Formula	Symmetry	Method	Result
CaRuF6	R-3	r2SCAN	Ru quadrupolar coupling constant CQ (absolute value) 278 MHz; frequency of the uppermost Ru NQR line 83.5 MHz; F-site Vzz 14.2 ×10²¹ V/m²; asymmetry parameter of the electric field gradient at F 0.28
FeNiAu2	P4mm	r2SCAN	plasma frequency 6.55 eV; √⟨v_F²⟩ 7.48 ×10⁵ m/s; ρ·λ 10.7 ×10⁻¹⁶ Ω m²; plasma frequency along the direction where it is lowest 6.15 eV; highest plasma frequency ωp in any direction 6.74 eV; resistivity–mean free path product along the best axis 9.79 ×10⁻¹⁶ Ω m²
Fe4Ga	I4/m	r2SCAN	Fe 3d projected DOS at the Fermi level (states/eV per Fe atom) 0.61; Ga 4s projected DOS at the Fermi level (states/eV per Ga atom) 0.058; Ga 4p projected DOS at the Fermi level (states/eV per Ga atom) 0.26
BiZr2Se6	C2/m	r2SCAN+rVV10	L* (CIELAB colour) 68; CIE 1976 a* coordinate 3; CIE b* 2; CIELAB chroma C* 4
Ga₂Y₆S₃	No. 12	r2SCAN	hyperbolic spectral bandwidth Δ(ħω) 0.00 eV; avg. Im ε_inter for λ from 800 to 2500 nm 23
CeRaN₂	No. 194	r2SCAN shifted to the HSE06 gap	n∞ 2.99; high-frequency dielectric constant 8.94; refractive index at 589 nm 3.90; Δn(λ → ∞) 0.036; 589 nm birefringence 0.210; direct absorption onset at α = 1 μm⁻¹ 1.78 eV
TaYC₂	No. 62	r2SCAN	optical reflectivity R at 450 nm 39 %; optical reflectivity R at 550 nm 44 %; optical reflectivity R at 633 nm 45 %; optical reflectivity R at 650 nm 44 %
MgAg3Al3	R-3	r2SCAN	shortest Ag–Al bond length 2.56 Å; shortest Mg–Ag bond length 2.73 Å
PaCrO₅	No. 5	r2SCAN	magnetic moment per atom 0.00 μB per atom
Mn₂(SO₄)₃ (manganese(III) sulfate)	No. 14	r2SCAN+U	electron effective mass at 10° from the normal to the ab plane 11 mₑ; electron effective mass me* along the b direction 12 mₑ; effective mass mn* for electrons 10° away from the a axis 34 mₑ
Ta₂Te₃Se	No. 187	r2SCAN+rVV10	Ta-site μ_spin magnitude (incl. SOC) 0.31 Bohr magnetons; total spin mag. moment incl. SO coupling 1.09 μB per formula unit
C16H20Fe4MoN4O20	I-42m	r2SCAN+rVV10	shortest N–H bond length 1.02 Å; shortest H–C bond length 1.09 Å; shortest C–O bond length 1.26 Å; shortest Mo–O bond length 1.77 Å; shortest Fe–O bond length 1.97 Å
Co₃TiZr₂	No. 74	r2SCAN	average QTAIM atomic volume of Zr 14.1 Å^3; average QTAIM atomic volume of Ti 10.6 Å^3; average QTAIM atomic volume of Co 18.0 Å^3
InCu₅Sc₆	No. 65	r2SCAN	Im ε_inter at ħω = 3 eV 9.3; Im ε_inter at ħω = 5 eV 10
C13H17BO3	P-1	HSE06	calculated band gap Eg 4.21 eV
AuPt₂Ba₂	No. 71	r2SCAN	L* (CIELAB colour) 71; CIE 1976 a* coordinate 3; CIE b* 3; CIELAB chroma C* 4